Computed values

When monoclinic CaBi2 (P2_1/m) (using the CaSb2 cell parameters) is calculated with GGA-PBEsol, the density of states within about 0.2 eV of the Fermi level is 0.316 states/eV per atom.
When rhombohedral CuGePTe (R3m) is calculated with LDA, the density of states within about 0.2 eV of the Fermi level is 0.318 states/eV per atom and the mean Fermi velocity is 4.570 10⁵ m/s.
When Sc2SeS (R-3m) is calculated with HSE06, the density of states within about 0.2 eV of the Fermi level is 0.358 states/eV per atom, the mean Fermi velocity is 4.680 10⁵ m/s and the energy relative to the R3m structure is 23.89 meV/atom.
When cubic Ti3In (Pm-3m) is calculated with WC, the density of states within about 0.2 eV of the Fermi level is 1.088 states/eV per atom.
When trigonal Hf2Ti2CN3 (P-3m1) is calculated with OFR2, the density of states within about 0.2 eV of the Fermi level is 0.301 states/eV per atom.
When hexagonal Y2NS (P6_3/mmc) (using the Sc2NS cell parameters) is calculated with HSE06, the density of states within about 0.2 eV of the Fermi level is 0.256 states/eV per atom.
We ran r²SCAN on PdCu2Sn2 (P-6m2) and found that its density of states within about 0.2 eV of the Fermi level is 0.262 states/eV per atom.
When Ca4Cu3AuGa2 (Cm) is calculated with GGA-PBEsol, the density of states within about 0.2 eV of the Fermi level is 0.525 states/eV per atom.
When trigonal MoTa3Nb2C3 (P3m1) is calculated with AM05 (remark: doubtful), the density of states within about 0.2 eV of the Fermi level is 0.357 states/eV per atom.
We ran optB88-vdW on tetragonal ZrCuGe (P4/nmm) and found that its density of states within about 0.2 eV of the Fermi level is 0.399 states/eV per atom.
When Fe2Al3 (P-3m1) (on the lattice of Fe2Ga3) is calculated with r²SCAN, the density of states within about 0.2 eV of the Fermi level is 0.412 states/eV per atom, the spin polarisation near the Fermi level is -42.86 % and the largest spin moment on one atom is 2.337 μB.
We ran TM on hexagonal TiZrCGe (P-6m2) and found that its density of states within about 0.2 eV of the Fermi level is 0.367 states/eV per atom.
We ran r2SCAN+D3(BJ) on LaAl2C2 (P-3m1) and found that its density of states within about 0.2 eV of the Fermi level is 0.234 states/eV per atom.
We ran r²SCAN on orthorhombic ScIr2AgB2 (Cmmm) and found that its density of states within about 0.2 eV of the Fermi level is 0.426 states/eV per atom.
When orthorhombic BaCaCuAg (Amm2) is calculated with r2SCAN+SOC, the density of states within about 0.2 eV of the Fermi level is 0.621 states/eV per atom and the mean Fermi velocity is 4.397 10⁵ m/s.
We ran WC on SbGa3NAs3 (Pm) and found that its density of states within about 0.2 eV of the Fermi level is 0.155 states/eV per atom.
When tetragonal Y2ZnIn (P4/mmm) (uniaxial [001] strain of -1.2%) is calculated with PBEsol+SOC, the density of states within about 0.2 eV of the Fermi level is 0.737 states/eV per atom and the mean Fermi velocity is 3.080 10⁵ m/s.
When rhombohedral Ta2CSe2 (R-3m) is calculated with LDA+SOC, the density of states within about 0.2 eV of the Fermi level is 0.200 states/eV per atom.
When Ti5Mo3 (Pmm2) is calculated with HSE06, the density of states within about 0.2 eV of the Fermi level is 0.927 states/eV per atom.
We ran r²SCAN on orthorhombic RuIrNi2Al4 (Pmm2) and found that its density of states within about 0.2 eV of the Fermi level is 0.414 states/eV per atom.
When monoclinic TaNbAsBi (Pc) is calculated with r²SCAN, the density of states within about 0.2 eV of the Fermi level is 0.210 states/eV per atom.
When rhombohedral CoNiGe2Si2 (R-3m) is calculated with HSE06, the density of states within about 0.2 eV of the Fermi level is 0.147 states/eV per atom.
When Ge2Si2C (R3m) (+2.4% biaxial strain in the (0001) plane, other dimensions held) is calculated with GGA-PBEsol, the density of states within about 0.2 eV of the Fermi level is 0.139 states/eV per atom, the energy relative to the unstrained cell is 11.48 meV/atom and the mean in-plane stress, positive in tension is 4.477 GPa.
We ran HSE06+D3(BJ) on trigonal Hf2SSe2Te (P3m1) (uniaxial [11-20] strain of -0.75%) and found that its density of states within about 0.2 eV of the Fermi level is 0.147 states/eV per atom, its energy relative to the unstrained cell is 0.502 meV/atom and its uniaxial stress, positive in tension is -0.907 GPa.
We ran r²SCAN on tetragonal NiAu4Li (P4/mmm) and found that its density of states within about 0.2 eV of the Fermi level is 0.495 states/eV per atom.
When rhombohedral La2AgAu (R-3m) is calculated with r²SCAN, the density of states within about 0.2 eV of the Fermi level is 1.083 states/eV per atom, the mean Fermi velocity is 3.101 10⁵ m/s, the Drude plasma energy (mean over directions) is 4.088 eV, the Drude plasma energy (in the basal plane) is 3.701 eV, the Drude plasma energy (along c) is 4.767 eV and the resistivity times mean free path, ρλ (mean over directions) is 13.26 10⁻¹⁶ Ω m².
When tetragonal ZrSnTe (P4/nmm) is calculated with GGA-PBEsol (remark: doubtful), the density of states within about 0.2 eV of the Fermi level is 0.212 states/eV per atom.
We ran GGA-PBEsol on tetragonal NiRh2Ga3 (P4/mmm) and found that its density of states within about 0.2 eV of the Fermi level is 0.491 states/eV per atom, its shear modulus (Hill average) is 53.40 GPa, its Young's modulus (Hill average) is 146.9 GPa, its elastic constant C11 is 238.5 GPa, its elastic constant C12 is 161.4 GPa and its elastic constant C13 is 185.3 GPa.
We ran r²SCAN on cubic ScZrRhCu (F-43m) (under biaxial strain of +2.25% in the (001) plane, other dimensions fixed) and found that its density of states within about 0.2 eV of the Fermi level is 0.716 states/eV per atom, its mean Fermi velocity is 4.152 10⁵ m/s, its energy relative to the unstrained cell is 15.45 meV/atom and its mean in-plane stress, positive in tension is 6.039 GPa.
When tetragonal Ti3Cu2Zn (P4/mmm) is calculated with GGA-PBEsol, the density of states within about 0.2 eV of the Fermi level is 1.000 states/eV per atom, the spin polarisation near the Fermi level is -6.95 %, the shear modulus (Hill average) is 40.85 GPa, the Young's modulus (Hill average) is 111.5 GPa, the elastic constant C11 is 157.4 GPa and the elastic constant C12 is 122.9 GPa.
When tetragonal Ru2Cu (I4/mmm) is calculated with r²SCAN, the density of states within about 0.2 eV of the Fermi level is 0.708 states/eV per atom, the mean Fermi velocity is 5.193 10⁵ m/s, the Drude plasma energy (mean over directions) is 6.532 eV, the Drude plasma energy (in the basal plane) is 7.162 eV, the Drude plasma energy (along c) is 5.042 eV and the resistivity times mean free path, ρλ (mean over directions) is 6.853 10⁻¹⁶ Ω m².
We ran GGA-PBEsol on tetragonal CdLaZnIn2 (I-4m2) and found that its density of states within about 0.2 eV of the Fermi level is 0.280 states/eV per atom, its Drude plasma energy (mean over directions) is 4.164 eV, its Drude plasma energy (in the basal plane) is 4.332 eV, its Drude plasma energy (along c) is 3.805 eV, its resistivity times mean free path, ρλ (mean over directions) is 22.02 10⁻¹⁶ Ω m² and its resistivity times mean free path, ρλ (in the basal plane) is 21.74 10⁻¹⁶ Ω m².